DFT results

According to DFT-HSE06, the As₃MnS₆Tl(10-10) surface (P31c) (terminated by half a layer of S, with S, As, Tl, As, S, 2 S, As, S, 2 Mn, S, As, 2 S, S, As, Tl, As, S, 2 S and S beneath, from the bulk band edges) has an E_vac − E_CBM of 3.50 eV. According to r²SCAN+rVV10, Br₂MgMnS₄Sb₂ (C2/m) has a size of the spin moment per manganese atom with spin-orbit interaction included of 4.29 μ_B. At the DFT-r2SCAN level, the C₄Sc₅Ta(20-1) surface (C2/m) (Sc-terminated, with Sc and 2 C beneath and, on the other side, Sc-terminated, with 2 C beneath) shows a mean specific surface energy of 2.05 J/m^2 and a tensile surface stress averaged over both faces and all in-plane directions of -0.9 N/m. At the r²SCAN with HSE06 band edges level, a S-on-Zn antisite in 6H-SZn (Wyckoff position 2a (0, 0, 0)) shows a zero-phonon line energy E_ZPL for capture of a hole by the defect with charge -1 of 1.96 eV, a reorganisation energy λ for hole capture by a centre of charge -1 of 1.00 eV, an average phonon energy ⟨ħω⟩ for hole trapping at a defect of charge -1 of 20 meV, a HR factor S, lower limit (h⁺ capture, charge state -1) of 50.3, a classical hole capture barrier (q = -1) of 0.23 eV and a PL peak position for radiative hole capture by the -1 charge state of 0.96 eV. At the DFT-HSE06 level, a vacant Ru site in Nb₂NiRuSn₂ (I-42d) shows an ε(2+/+) − E_v of 0.54 eV, an E_c − ε(2+/+) of 0.03 eV, an ε(+/0) − E_v of 0.57 eV and an E_c − ε(+/0) of 0.00 eV. According to RPA+ on r²SCAN's orbitals, interstitial Sb (Sbᵢ) diffusion in diamond-cubic Si (+1 charge state) (remark: In r2SCAN a form with the displaced host atom further from the guest, or the host further rearranged, lies up to 0.3 eV below the lowest compact form; r2SCAN's gap at that k-point is only 0.36 eV in one structure, and the RPA is unsure at small gaps) has an E_m (3D) of 0.73 eV. At the r²SCAN+rVV10 with HSE06 band edges level, Co at an interstitial site in 2H-Se₂W shows a N_unpaired (q = +1) of 2, a N_unpaired (q = 0) of 1 and a N_unpaired (q = -1) of 0.00. At the DFT-HSE06 level, a substitutional Fe impurity at the Ca site in AgCaSb (Pnma) shows an ε(0/-) − E_v of 0.15 eV and an E_c − ε(0/-) of 0.27 eV. According to DFT-r2SCAN, the MgN₂O₆(100) surface (Pa-3) (O-terminated, with NO beneath) has a specific surface energy of 0.40 J/m^2. At the r²SCAN+rVV10 level, the Cd₃Sb₃Tl₂(100) surface (C2/m) (TlSb-terminated, with Tl beneath) shows a calculated surface gap of 0.27 eV. According to r²SCAN with HSE06 band edges, a substitutional Pb impurity at the Bi site in Bi₂O₃ (P-42₁c) has an ε(+/-) − E_v of 1.11 eV and an E_c − ε(+/-) of 1.57 eV. At the DFT-HSE06 level, a substitutional Ti impurity at the Hf site complexed with a vacant Hf site in HfO₂ (Pca2₁) (remark: the host may rearrange around Ti_Hf–v_Hf(0); Ti_Hf–v_Hf can rearrange into a lower defect) shows a defect magnetic moment μ in the q = 0 state of 0 μ_B.